Calculated properties

Compound  Symmetry  Functional  Remark  Heat of formation [eV atom⁻¹]
ScNaH$_{2}$F$_{2}$  R3m  LDA  doubtful: it includes the strain energy of another functional's geometry  -2.06